## ClF (P2$_1$/c)
LDA results
volume: 16.0 Å³ per atom